Calculated properties

1. ZrPtSe3Te, 2D sheet, both in-plane lattice constants changed by +2%: DFT-PBE (remark: doubtful) conduction band minimum below the vacuum level 4.49 eV
2. WMoTe4, 2D sheet: DFT-PBEsol conduction band minimum below the vacuum level 3.67 eV